Simulation summary

NiMo2Si2 (space group C2/m, No. 12), -1% uniaxial strain parallel to [001]
functional: OFR2
calculated VBM–CBM gap: 0.00 eV

MgHfPtZn (space group F-43m)
functional: DFT-PBEsol
electronic density of states near the Fermi level (within about 0.4 eV): 0.393 states/eV per atom

Al5GaN5As (space group P1)
functional: hybrid DFT (HSE06)
cell parameter a: 4.609 Å
lattice constant b: 5.592 Å
lattice constant c: 6.503 Å
theoretical density: 3.990 g/cm3
nearest-neighbor distance averaged over all atoms: 1.942 Å
minimum distance from N to its nearest neighbors: 1.889 Å

Hf2TaS5Te (space group P3m1, No. 156)
functional: r2SCAN+rVV10
electronic density of states near the Fermi level (within about 0.2 eV): 0.346 states/eV per atom
shear modulus (VRH average): 24.68 GPa
Hill-averaged Young's modulus: 60.64 GPa
stiffness matrix element C11: 125.1 GPa
stiffness matrix element C12: 27.99 GPa
stiffness matrix element C13: 10.87 GPa